Q: What does HSE06 on r2SCAN geometries give for an O atom (bonded to 1 Ga and 2 Zn; 3.71 Å from the defect) at an O vacancy (charge 0; the missing O was bonded to 2 Ga and 1 Zn; nearest metals Zn at 1.3 Å, Ga at 1.6 Å, Ga at 2.8 Å, Ga at 3.2 Å and Ga at 3.5 Å) in amorphous Ga-Zn oxide (Ga:Zn = 2:1) (remark: such values missed their lab check; a learned potential made the glass; includes a lasting rearrangement of the glass)?
A: The ¹⁷O quadrupolar coupling constant C_Q is 4.53 MHz.

Task: estimate the HSE06 ΔSCF on r2SCAN+rVV10 geometries result for an F atom (bonded to B, and to Ga of the surface) of intact adsorbed BF3 on bare (101̄0) face of GaN (coverage 1.01 per nm²) (remark: its lab check passed, but had no case like this; partly dissociated, with a bond stretched by over 18%).
Answer: binding energy E_b of the fluorine 1s level with respect to the vacuum level of the surface without adsorbates (calibrated to one measured line) 690.69 eV

Q: What does r2SCAN give for Be on Ga's site in zinc-blende GaP (space group F-43m) (charge -1) (remark: such values missed their lab check, which had only other elements; one k-point can split like atoms by about 0.3 eV)?
A: The P 2p core-electron binding energy shift ΔCEBE referenced to defect-free bulk (initial-state model, mean of 4 atoms at a distance of 2.2 Å from the defect centre) is -0.61 eV and the Ga 2p core-electron binding energy shift ΔCEBE referenced to defect-free bulk (initial-state model, mean of 12 atoms at a distance of 3.8 Å from the defect centre) is -0.32 eV.

Task: estimate the HSE06 result for Se on N's site in β-Si3N4 (space group P63/m) (charge -2, spin 1/2, on the N site with 3 Si at a mean 1.74 Å, about C1 symmetry, nucleus: Si with 3 N at 1.78 to 1.85 Å and 1 Si at 2.45 Å, 3.03 Å from the atom with the most spin) (remark: this charge is never the stable one; the isotropic part lacks core polarization).
Answer: smallest-magnitude principal value of the ²⁹Si hyperfine tensor 2.08 MHz, ²⁹Si hyperfine parameter A_2 (principal values ordered by magnitude) 25.9 MHz and silicon-29 hyperfine interaction along the principal axis of strongest coupling 32.2 MHz

Task: estimate the harmonic transition-state theory on RPBE//rev-vdW-DF2 result for the reaction Ti(CH3)2Cp2* → Ti(CH3)Cp2* + CH3* on Si-terminated C54-TiSi2(111) precovered with 7.7 CH3 per nm² (1.82 nm² cell) (remark: the surface itself rearranges; may be too fast, as any rise to the separated fragments isn't counted; the reactant is unbound in this method, so this means little).
Answer: log10 k_fwd (s⁻¹) at 200 °C -5.0, log10 k_fwd (s⁻¹) at 300 °C -2.0 and log10 k_fwd (s⁻¹) at 400 °C 0.1

Q: What does r2SCAN+rVV10 give for initially unpassivated ruthenium (101̄0) surface with hydrogen adsorbed to an areal density of 17.4 atoms/nm² (0.92 nm² cell) (remark: r2SCAN+rVV10's magnetism here may be an artefact)?
A: The q_H from Bader charge analysis, averaged over added H with 3 Ru in the first coordination shell is -0.22 e and the mean H-Ru bond length for added H bonded to 3 Ru is 1.882 Å.

Task: estimate the binary-encounter-Bethe (BEB) theory on G0W0 levels//ωB97X-D3(BJ) result for gaseous FeCp(SiH3)(CO)2 (name: dicarbonyl(cyclopentadienyl)(silyl)iron) (remark: not checked against measurements).
Answer: total electron ionization cross section at 70 eV 25.1 Å², total electron ionization cross section at 100 eV 25.1 Å², total electron ionization cross section at 200 eV 20.9 Å², total electron ionization cross section at 500 eV 12.8 Å² and total electron ionization cross section at 1000 eV 7.90 Å²

Q: What does rev-vdW-DF2 give for an ordered monolayer of the sulfonic acid C8H18O3S (R-SO3H → RSO3* + H*, R = octyl, H* on a surface anion) on clean wurtzite ZnO(101̄0) (remark: this kind of calculation missed its lab check)?
A: The grafting density σ with minimum energy per molecule (σ = 2.39, 2.98 or 3.98) is 2.98 molecules/nm².

Q: What does HISS give for the Si(Hf)–Hᵢ center in monoclinic HfO₂ (net spin 0 μB at charge +1 and 1 μB at charge 0) (remark: one charge is never the lowest (negative U); one vibration describes it poorly; other motions may carry the capture; the host also self-traps holes; from an extrapolated curve; such barriers missed their lab check, and real ones can be far lower)?
A: The activation barrier for capture of a hole at charge 0, Marcus model is 0.42 eV.

Q: What does RPBE ΔSCF on r2SCAN+rVV10 geometries give for a surface Ni atom (bonded to H and 5 Si, and to Si of the adsorbate; 0.2 Å above the adsorbate-free surface's top heavy atom) beside intact adsorbed SiH2(NEt2)2 on clean NiSi(010) slab (Miller indices referred to the Pnma cell with b shortest) (coverage 0.44 per nm²) (remark: its lab check passed, but had no case like this; the thin slab distorts; the surface is metastable, as it has a lower form)?
A: The nickel 2p3/2 core-electron binding energy shift (ΔCEBE) from the same level in the substrate is -0.50 eV.

Q: What does G0W0@ωB97X-D3(BJ)//ωB97X-D3(BJ) give for gaseous Pd(PF3)3 (name: tris(trifluorophosphine)palladium) (remark: not checked against measurements)?
A: The ionization energy of occupied level 13, counted from the highest, degenerate levels grouped is 39.9 eV.

Q: What does harmonic transition-state theory on rev-vdW-DF2 give for the elementary step CH₃C(CH₂)OH* + * → CH₃C(CH)OH* + H* on NiAl(100) with Al termination (remark: this method missed its lab check on barriers; further bonds break past the saddle)?
A: The log10 k_fwd (s⁻¹) at 200 °C is -1.0, the log10 k_fwd (s⁻¹) at 300 °C is 1.4, the log10 k_fwd (s⁻¹) at 400 °C is 3.2, the log10 of the reverse rate coefficient in s⁻¹ per surface site at 300 °C, for unit coverages of the reacting species is 3.4 and the log10 of the reactive uptake coefficient per gas-surface collision at T = 300 °C is 0.0.